Within GGA-PBEsol, D022 Al<sub>3</sub>V is found to have a density of electronic states g(E) within roughly 0.2 eV on either side of the Fermi level of 0.207 states/eV per atom, a mean Fermi speed of 2.167 10⁵ m/s, an isotropic shear modulus μ (Hill approximation) of 105.4 GPa, a Hill Young's modulus E<sub>H</sub> of 247.9 GPa, an elastic stiffness c11 of 237.5 GPa and an elastic stiffness c12 of 100.5 GPa.

Within GGA-PBEsol, elpasolite BiAgCs<sub>2</sub>Cl<sub>6</sub> (1 GPa) is found to have a hole effective mass (harmonic mean over directions) of 0.373 m₀.